First-principles data

Formula	Functional	Remark	ΔE of reaction with adsorbates at infinite separation [eV]
reaction Al(EtCp)Cl2* → Al(EtCp)Cl* + Cl* on Al/Ru-terminated RuAl(110)	optB88-vdW//rev-vdW-DF2	this method puts whole depositions too far uphill; an adsorbate's ring lies on the surface, and has nearly left its metal	0.22